DFT-PBEsol run on BaSrZr2O6 (space group Fm-3m) finished: Poisson's ratio (Voigt–Reuss–Hill average) = 0.254, isotropic aggregate V_P = 7.088 km s⁻¹, shear sound speed (polycrystalline) = 4.070 km s⁻¹, θ_D from the mean sound velocity = 553.7 K
DFT (LDA) run on As₂BeGe (space group R3m, No. 160) finished: average volume per atom = 19 Å3/atom
PW91 run on PdNi6AuIn4 (space group Pmm2) (remark: doubtful: it includes the strain energy of another functional's geometry) finished: formation energy = 0.0 eV/atom
LAK run on ordered Ga₀.₈Al₀.₂As (space group R3m, No. 160) finished: orientationally averaged effective hole mass (harmonic average) = 0.158 mₑ
SevenNet-0 (machine-learned potential) run on Li₈O₆V (space group R-3, No. 148), -2% biaxial strain in the (0001) plane finished: average volume per atom = 8 Å3/atom
DFT-PBEsol run on As₂Cd₂Sr (space group P-3m1, No. 164) finished: calculated band gap = 0.2 eV
PBE+D3(BJ) run on ordered WS₁.₇₅Se₀.₂₅ (space group P3m1, No. 156) finished: minimum optical phonon frequency ω_min at the Γ point (imaginary modes negative) = 19.68 cm-1, relative permittivity ε_r (electronic contribution, averaged over directions) = 11.87
PET-OMat-S (machine-learned potential) run on B₂La (space group I4/mmm, No. 139) (remark: without LO-TO splitting) finished: top zone-centre optical mode = 1117 cm-1